DFT results

## TaUK2O6 (Fm-3m, cubic)
r²SCAN+U results
bulk modulus divided by modulus of rigidity: 1.92
longitudinal sound velocity: 6.52 km/s
shear sound velocity: 3.62 km/s
average sound velocity: 4.03 km/s
T_Debye: 494 K
minimum lattice contribution to the thermal conductivity: 1.3 W/(m·K)

## PbNiSe2O6 (Cmc2_1, orthorhombic)
r²SCAN+U results
bulk modulus divided by modulus of rigidity: 2.46
longitudinal sound velocity: 4.19 km/s
shear sound velocity: 2.15 km/s
average sound velocity: 2.41 km/s
T_Debye: 294 K
minimum lattice contribution to the thermal conductivity: 0.79 W/(m·K)

## Al4Pd2Y3 (C2/m, monoclinic)
r²SCAN results
remark: metallic, and in good metals electrons carry most of the heat
bulk modulus divided by modulus of rigidity: 1.86
longitudinal sound velocity: 5.33 km/s
shear sound velocity: 2.98 km/s
average sound velocity: 3.32 km/s
T_Debye: 359 K
minimum lattice contribution to the thermal conductivity: 0.83 W/(m·K)

## Al8Cu4Nd (I4/mmm, tetragonal)
r²SCAN results
remark: metallic, and in good metals electrons carry most of the heat
bulk modulus divided by modulus of rigidity: 1.54
longitudinal sound velocity: 6.36 km/s
shear sound velocity: 3.75 km/s
average sound velocity: 4.16 km/s
T_Debye: 499 K
minimum lattice contribution to the thermal conductivity: 1.3 W/(m·K)